crystal	space group	system	theory	remark	result
grain boundary diffusion of Ti along the Σ5 (210)[001] symmetric tilt grain boundary in fcc Al	-	-	RPBE	the same calculation in r2SCAN missed its lab check	relative energy of substitutional Ti, referenced to the most stable Ti state there 0.00 eV; E(Ti_Al + V_Al pair) − E(most stable Ti state there) 0.29 eV; energy of the Ti interstitial/interstitialcy relative to the lowest-energy Ti configuration there 0.20 eV
Si(100)-(2×1) with 0.5 ML NH2 and 0.5 ML H (one of each on every dimer, NH2 all on one side of the row)	-	loss peak (mostly the Si-H stretch of SiH bonded to three Si) in the infrared difference spectrum (after less before, reacting groups only, field normal to the surface, 20 cm-1 line width) of the step N-H* + Hf(NEtMe)4 → N-Hf(NEtMe)3* + HNEtMe, lateral cell size 1.2 nm²	r2SCAN+rVV10	the product may have lower forms	harmonic wavenumber 2123 1/cm
monoclinic ZnGaInO4	P2/m	F atom occupying an O lattice site complexed with a F interstitial, cation-ordered structure, O site coordinated by 2 Ga + 2 Zn, average distance 1.99 Å, total magnetic moment 2 μB for q = +2 and 1 μB for q = +1, metastable configuration for q = +1	DD-r2SCAN	-	configuration-coordinate difference ΔQ between the q = +2 and q = +1 equilibrium geometries 3.31 amu^½ Å; largest atom displacement on changing charge state, +2/+1 0.19 Å
amorphous-phase GeO2	-	reaction Ge-O + CH3OH → Ge-OCH3 + H-O of one molecule with one Ge-O bond, at a typical Ge–O–Ge linkage of 126°, breaking bond 1.76 Å, target Ge bonded to 4 O, leaving O to 2 Ge	rev-vdW-DF2 on r2SCAN+rVV10 geometries	the same calculation in r2SCAN+rVV10 missed its lab check on reaction energies; a learned potential made the glass; the attacked bond doesn't fully break	energy of the product minus that of the free molecule plus the empty glass 0.42 eV